First-principles data

Calculations on BaGa2SiSe6 (P1) with r²SCAN+rVV10 and r²SCAN yield a conduction-band Fröhlich electron–phonon coupling constant of 1.86, a stabilisation energy of the electron polaron of 33 meV, a polaronic electron mass of 0.74 m_0 and a mean LO phonon frequency ω$_{LO}$ of 17 meV.
Calculations on electrons in the conduction band of Ag1 Al1 Mg2 Te4 (I-42m) with HSE06+SOC yield a maximum PF/τ at room temperature of 8.2 ×10¹⁰ W/(m K² s), a maximum PF/τ at 600 K of 29 ×10¹⁰ W/(m K² s) and a maximum PF/τ at 900 K of 50 ×10¹⁰ W/(m K² s).
With DFT-r2SCAN, we obtain for KSeO2F (P21/m) a highest infrared-active longitudinal optical mode frequency of 926 cm-1.
Calculations on Ag2 Be1 S4 Sn1 (I-4) with DFT-r2SCAN yield a high-frequency dielectric constant of 6.66, an ionic permittivity of 2.87, an optical refractive index of 2.58, a n$_{max}$ − n$_{min}$ of 0.035, a R (below E$_{g}$) of 0.195 and an electronic contribution to the polarizability of 26.5 Å³ per formula unit.
With DFT-r2SCAN, we obtain for Ba4InTaO8 (Cmmm) a Ta a-axis RMS displacement at 298 K of 0.056 Å, an rms displacement of Ta along the b axis at 298 K of 0.067 Å, a √⟨u_c²⟩ of Ta at 298 K of 0.057 Å, an O a-axis RMS displacement at 298 K of 0.103 Å, an rms displacement of O along the b axis at 298 K of 0.094 Å and a √⟨u_c²⟩ of O at 298 K of 0.105 Å.
Calculations on hole carriers in Cd2 Mg1 O3 (P-3m1) with r²SCAN+SOC (remark: The undoped crystal's own electrons and holes change the coefficient by 10 μV/K or more up to 10¹⁸ per cm³ at 900 K, and the second set's often at heavier doping and lower temperature too. Those values hang on the gap, and on giving electrons and holes the same relaxation time. r2SCAN usually makes a gap too narrow. HSE06 gives these bands a gap of 2.08 eV) yield a maximum PF/τ at room temperature of 84 ×10¹⁰ W/(m K² s), a maximum PF/τ at 600 K of 130 ×10¹⁰ W/(m K² s) and a maximum PF/τ at 900 K of 150 ×10¹⁰ W/(m K² s).
With DFT-r2SCAN, we obtain for Ge1 Ni1 Y1 (Pnma) an a-axis plasma energy of 3.2 eV, a Drude plasma frequency along b of 4.3 eV and a plasma frequency ω$_{p}$ along c of 3.3 eV.
Calculations on Al2 C3 N6 (R-3c) (at a temperature of 600 K) with DFT-r2SCAN yield a κ$_{ph}$ of 6.7 W/m-K, a lattice thermal conductivity κ$_{l}$ in the absence of isotopic disorder of 6.7 W/m-K, a phonon thermal conductivity κ$_{ph}$ in grains of size 100 nm of 5.8 W/m-K, a lattice component of thermal diffusivity of 2.1 mm²/s, a volumetric heat capacity at constant volume of 3.11 MJ/(m³ K) and a heat-capacity-weighted anharmonic phonon linewidth as a percentage of frequency of 2.9.
Calculations on Br9 Cs3 Nb2 (P6$_{3}$/mmc) with r²SCAN+rVV10 (remark: without LO-TO splitting) yield a highest-frequency Γ mode without LO–TO splitting of 284 cm-1.
Calculations on Ca1 O8 Ti4 (P-1) with r²SCAN+U yield an rms atomic displacement of calcium per Cartesian direction at 0 K of 0.051 Å, an rms atomic displacement of titanium per Cartesian direction at 0 K of 0.041 Å and an rms atomic displacement of oxygen per Cartesian direction at 0 K of 0.054 Å.
Calculations on HgCd2Te2Se (Cmc21) with r²SCAN+SOC (remark: The undoped crystal's own electrons and holes change the coefficient by 10 μV/K or more up to 10¹⁸ per cm³ at 600 K and up to 10¹⁹ at 900 K, and the second set's often at heavier doping and lower temperature too. Those values, of which some even have their sign reversed, hang on the gap, and on giving electrons and holes the same relaxation time. r2SCAN usually makes a gap too narrow. HSE06 gives these bands a gap of 0.78 eV) yield an intrinsic S$_{cc}$(300 K) of -657 uV/K, an intrinsic S$_{cc}$(600 K) of -323 uV/K and an intrinsic S$_{cc}$(900 K) of -220 uV/K.
Calculations on Mg1 Mo2 O10 P2 (P1) with DFT-HSE06 yield a high-frequency dielectric constant of 4.89, an optical refractive index of 2.21, a n$_{max}$ − n$_{min}$ of 1.099, a R (below E$_{g}$) of 0.142 and an electronic contribution to the polarizability of 25.3 Å³ per formula unit.
Calculations on hole carriers in Ge1 N4 Si1 Zn2 (I-42m) with r²SCAN+SOC yield a maximum PF/τ at room temperature of 20 ×10¹⁰ W/(m K² s), a maximum PF/τ at 600 K of 49 ×10¹⁰ W/(m K² s) and a maximum PF/τ at 900 K of 67 ×10¹⁰ W/(m K² s).
With PBEsol+SOC, we obtain for In1 Ni1 Th1 (P-62m) a superconducting gap Δ of 0.032 meV, a superconducting London penetration depth of 87 nm, a coherence length in the superconducting state of 1500 nm, a phonon-enhanced Sommerfeld coefficient of 5.8 mJ/(K² mol of formula units), a sum of the spin-up and spin-down DOS at the Fermi energy of 0.58 per eV per atom and a plasma frequency of 2.7 eV.
Calculations on electrons in Zn4P6N12Se (I-43m) with HSE06+SOC yield a largest ratio of power factor to scattering time at room temperature with a thermopower of at least 100 μV/K in magnitude of 3.9 ×10¹⁰ W/(m K² s) and a largest ratio of power factor to scattering time at 600 K with a thermopower of at least 100 μV/K in magnitude of 20 ×10¹⁰ W/(m K² s).
With DFT-r2SCAN, we obtain for Ca2CuAlO5 (Ima2) (at 300 K) a median free path of the heat carriers of 23 nm, a median v$_{g}$ (heat carriers) of 3.9 km/s and a thermal-conductivity-weighted median phonon lifetime of 5.3 ps.
With DFT-r2SCAN, we obtain for O12 P2 S1 Ta1 Y1 (Cc) (remark: without LO-TO splitting) a highest-frequency Γ mode without LO–TO splitting of 1335 cm-1.
With r²SCAN+rVV10 and r²SCAN, we obtain for Au1 Ba1 P1 Sr1 (F-43m) a largest thickness-shear coupling k² of 0.6 %, a maximum effective transverse piezoelectric coefficient e$_{31}$,f of 0.25 C/m² and a max. energy harvesting FoM of 0.22 GPa.
Calculations on Co1 Mg2 Nb2 O8 (C2/c) with r²SCAN+U yield a percentage lattice strain Δa/a at 1% volume dilatation of 0.38, a relative change in lattice constant b (%) for a volume expansion of 1% of 0.32 and a percentage change in lattice constant c for a volume change of 1% of 0.29.
With r²SCAN+rVV10, we obtain for Mg1 Sn1 Te2 (P3m1) a centroid of the Mg-projected phonon DOS of 219 cm-1, a centroid of the Sn-projected phonon DOS of 83 cm-1 and a centroid of the Te-projected phonon DOS of 88 cm-1.
With r²SCAN+U and HSE06, we obtain for Magnéli phase Ti$_{7}$O$_{13}$ a static relative permittivity of 41.8.
With r²SCAN+SOC, we obtain for electrons in the conduction band of Ba2 O5 Y2 (P4/mmm) a Seebeck coefficient α for a doping density of 1e+18/cm³ at 900 K of -597 uV/K, a Seebeck coefficient α for a doping density of 1e+19/cm³ at 900 K of -399 uV/K, a Seebeck coefficient α for a doping density of 1e+20/cm³ at 900 K of -209 uV/K and a Seebeck coefficient α for a doping density of 1e+21/cm³ at 900 K of -71 uV/K.
With DFT-r2SCAN, we obtain for Mg3 Sr2 Zn2 (C2/m) a relative increase in electrical resistivity with temperature at room temperature of 0.35 % per K, a resistivity ρ at T = 77 K of 4.6 μΩ-cm, a ρ$_{wire}$ (8 nm, 300 K, best of three axes) of 29 μΩ-cm, a 300 K current-weighted mean free path of conduction electrons of 6.8 nm, a Drude momentum relaxation time at room temperature of 9.5 fs and a Wiedemann–Franz estimate of κ$_{e}$ at room temperature of 30 W/m-K.
Calculations on Al1 S1 Si1 (R-3m) (at a temperature of 600 K) with r²SCAN+rVV10 yield a v$_{median}$ of heat carriers along the axis of largest κ of 2.9 km/s and a median relaxation time τ of the heat carriers in the direction of maximum thermal conductivity of 9.3 ps.